Computed values

r2SCAN predicts that a Hf_{La} center in hexagonal La₂O₃ (most stable geometry for each charge state) (remark: not checked against measurements) has a lowest principal elastic dipole moment at charge -1 and EF = Ev (positive sign: defect expands the lattice) of -5.6 eV, an elastic dipole tensor, middle principal component, q = -1, EF at VBM, positive if the defect expands the lattice of -0.2 eV and a largest eigenvalue of the defect force-dipole tensor at charge -1, with the Fermi level at the valence band edge (positive when the defect expands the lattice) of 1.6 eV. r²SCAN+rVV10 predicts that the 8-formula-unit anatase TiO₂ cell containing 1 Ba_Ti and 2 F_O (lowest-energy arrangement identified, zero stress, space group P4̄2m) (remark: not checked against measurements) has an effective coordination number (ECN) of barium of 6, a maximum displacement of barium atoms from their ideal sites of 0.00 Å, a maximum displacement of oxygen atoms from their ideal sites of 0.78 Å and a maximum displacement of fluorine atoms from their ideal sites of 0.99 Å. HSE06 on r²SCAN geometries predicts that Sn_In at the (0001) I1 stacking fault in InN (space group #186) (net charge +1 e) (remark: not checked against measurements) has a dopant segregation energy at the site closest to the fault plane, taken from the side of the polar fault with the lower dopant energy, negative values meaning segregation is favored of 0.022 eV and a minimum segregation energy over sites near the planar fault, for the side of the polar fault on which the defect has the lower energy, negative if bound to the fault of -0.004 eV. HSE06 predicts that a Cᵢ center in β-Si₃N₄ (space group #176) (charge -1, spin 1/2, about Cs symmetry, nucleus: Si with 3 N at 1.72 to 1.74 Å and 1 C at 1.85 Å, 2.52 Å from the atom with the most spin, mean of 2 alike) (remark: the isotropic part lacks core polarization) has an A_iso(²⁹Si) of -98.3 MHz and an anisotropic part b of the silicon-29 hyperfine interaction (where A∥ = a + 2b) of -4.98 MHz. HSE06 predicts that an Alᵢ center in o-HfO₂ (space group #29) (remark: a lower state may be missing; a further charge may be stable; this method missed its lab check) has a highest thermodynamically stable charge state of 3 e and a q_min (lowest stable charge state) of -1 e. transition-state theory on optB88-vdW//r²SCAN+rVV10 predicts that the reaction [C5H14NSi]* + Mo(NtBu)2(NMe2)2 → NMe2* + [C5H14NSi]Mo(NtBu)2(NMe2)* (Mo(NtBu)2(NMe2)2 = bis(tert-butylimido)bis(dimethylamido)molybdenum) at a full inhibitor layer of (dimethylamino)trimethylsilane (bound by SiMe3(NMe2) → SiC5H14N* + ½ H2; 2.0 per nm²) on bare Mo(110) (1.54 nm² cell, gas at 10 Pa) (remark: not checked against measurements; with estimated vibrations) has an Arrhenius activation energy for reaction from the adsorbed state (250 °C) of 1.47 eV, a log10 of the first-order rate constant for reaction of the adsorbed species, in s⁻¹, at 250 °C of -4.7, a log10 of the reverse rate constant in s⁻¹ at 250 °C of 0.4 and a log10 of forward reaction events per site per second at 250 °C, disregarding the reverse reaction of -9.5. LDA on r²SCAN+rVV10 geometries gives a free-standing (011) slab of polar orthorhombic (Pca21) Hf₀.₅Zr₀.₅O₂ with 8 cation layers (polarization along the c axis, alternating Hf/Zr layers, coverage of 4 H₂O per 37 Å² on each surface) (remark: not checked against measurements; some molecules are loosely bound and turn easily; sensitive to the arrangement of H) an E_vac(P+ face) − E_vac(P− face) of -1.68 eV. r2SCAN predicts that the Hᵢ–Oᵢ complex in corundum (Al₂O₃) (charge -1, C1 symmetry, local vibrational mode: the 3rd highest of 5, shared by the defect's O and H) has a harmonic frequency ω of 1054 cm^-1, an ω_harm (80-site cell, 1 k-point) of 1064 cm^-1, an ω_harm (¹⁶O→¹⁸O at defect O) of 1047 cm^-1 and a harmonic vibrational frequency with ¹⁸O substituted for ¹⁶O at an O site 0.99 Å from the defect H atom of 1043 cm^-1.